{"compound": "Mg3Zn4O7", "space_group": "R3m", "system": "-1% biaxial strain in the (11-20) plane", "method": "GGA-PBE", "lattice strain Δd/d_0 of the (112̄0) planes [%]": 0.869}
{"compound": "NaMnH3", "space_group": "Pm-3m", "system": "-0.75% biaxial strain in the (111) plane", "method": "HSE06", "remark": "not the ground state", "calculated VBM–CBM gap [eV]": 2.5}